Calculated properties

[hybrid DFT (HSE06)] TaMn2Ge (Fm-3m), (110) surface, 10.4 Å thick film: density of states within about 0.2 eV of the Fermi energy = 0.281 states/eV per atom, spin polarization near the Fermi level = -19.26 %, largest local spin magnetic moment μ_spin = 4.015 Bohr magnetons
[BEEF-vdW] Ca2Pt2Cd (Immm), (010) surface, 5.8 Å thick film (remark: doubtful: it includes the strain energy of another functional's geometry): surface energy σ = 0.9 J/m^2